| crystal | space group | functional | result |
|---|---|---|---|
| LaCrFe11 | Imm2 | r2SCAN | ρλ product along the least favorable axis 24.8 ×10⁻¹⁶ Ω m²; charge-current spin polarization Pj 70 % |
| Y2Ni2Al3 | C2/m | r2SCAN | ρλ product along the least favorable axis 21.8 ×10⁻¹⁶ Ω m²; charge-current spin polarization Pj 6 % |
| AgAu5Zn8 | I-4 | r2SCAN | ρλ product along the least favorable axis 16.6 ×10⁻¹⁶ Ω m² |
| Mg3Ga4Al7 | C2/m | r2SCAN | ρλ product along the least favorable axis 23.6 ×10⁻¹⁶ Ω m² |
| BaMg2NiIn | P4/mmm | r2SCAN | ρλ product along the least favorable axis 36.2 ×10⁻¹⁶ Ω m²; charge-current spin polarization Pj 33 % |
| NbMo | Cmmm | r2SCAN | ρλ product along the least favorable axis 7.07 ×10⁻¹⁶ Ω m² |
| Ta2Ru5Rh | Pbam | r2SCAN | ρλ product along the least favorable axis 7.71 ×10⁻¹⁶ Ω m² |
| Au5Ge2Sb2 | C2/m | r2SCAN | ρλ product along the least favorable axis 27.3 ×10⁻¹⁶ Ω m² |